First-principles data

K2NaZnF6 (space group I4/m) / r2SCAN (remark: doubtful) / min. optical phonon freq. at Γ (imag. as negative): 21.58 cm-1
C15 HfW2 (space group Fd-3m) / r2SCAN / Poisson's ratio from the Hill-averaged bulk and shear moduli: 0.308 / polycrystalline P-wave velocity: 4.737 km s⁻¹ / S-wave velocity of the polycrystalline material: 2.493 km s⁻¹ / ΘD (elastic): 315.6 K
BaLiPt (space group P4/nmm) / r2SCAN / V/N: 24.5 A^3/atom
Bi4As2Te3 (space group P-3m1) / SevenNet-l3i5+D3(BJ) (machine-learned potential) (remark: without LO-TO splitting) / highest Γ-point phonon frequency: 147 cm-1
FePdCu2 (space group I-4m2) / PBEsol+DMFT / largest local d moment surviving at long times in the paramagnet: 2.639 Bohr magnetons / max. d-shell μ_inst: 2.786 Bohr magnetons
C24H15F6O8PTe8 (space group P-1) / rVV10 (remark: without LO-TO splitting) / highest Γ-point phonon frequency: 3476 cm-1
HfW2Se8 (space group P-3m1) / PET-OMAD-S+D3(BJ) (machine-learned potential) (remark: without LO-TO splitting) / highest Γ-point phonon frequency: 335 cm-1
KCu3S2 (space group R-3m) / PET-OMAD-S (machine-learned potential) / E_f: -0.33 eV per atom
NaSb3O4Br2 (space group Amm2) / LDA / E_f: -1.59 eV per atom
CrPt6Cu (space group I4/mmm) / BEEF-vdW / net magnetization: 0.29 μB/atom
Sc4IrCoFe2 (space group R-3m) / vdW-DF2 / electronic DOS in a window of about ±0.2 eV centered on the Fermi energy: 0.749 states/eV per atom
LaNi2SiN (space group Cmcm) / r2SCAN / 589 nm reflectivity: 52.31 % / 589 nm refractive index: 2.328 / extinction coefficient at 589 nm: 2.907 / 193 nm refractive index: 1.837 / extinction coefficient at 193 nm: 1.437
NdGa2Sb (space group P4/mmm) / r2SCAN (remark: doubtful) / average vF: 2.898 10⁵ m/s
Cd5SSeTe3 (space group R3m), +1.5% biaxial strain in the (0001) plane / TM / computed Eg^dir: 0.421 eV
Fe2CoPt2Ni (space group P4mm) / EAM (force field) / V/N: 12.2 A^3/atom
CaMgHg2Zn3S7 (space group Cm) / PET-MAD-S 1.6 (machine-learned potential) / V/N: 23.2 A^3/atom
C10H14O4Pt (space group P-1), biaxial ε∥ = -0.5%, (001) plane / r²SCAN0 / computed Eg^dir: 4.564 eV
Cu8In2SnPbSb4 (space group Cmmm), in the Au8In2SnPbSb4 lattice / HSE06 / computed energy gap: 0.00 eV
HfSc2PdCu2Zn3 (space group Amm2), biaxial ε∥ = -1.5%, (001) plane / PBEsol / V/N: 15.7 A^3/atom
CrIn (space group P4/nmm) / SCAN+rVV10 (remark: not the ground state; doubtful) / E_f: 0.41 eV per atom
Cu2IrAl3 (space group P4/mmm) / HSE06 / electronic DOS in a window of about ±0.2 eV centered on the Fermi energy: 0.208 states/eV per atom
MnZn (space group P4/mmm), in the MnAl lattice / r2SCAN / net magnetization: 1.72 μB/atom
CsCrSb2S7 (space group C2), spins up-up-down / SCAN0 / net magnetization: 0.09 μB/atom
ordered In0.75Ga0.25P0.5Sb0.5 (space group Amm2) / PBEsol / E_f: -0.10 eV per atom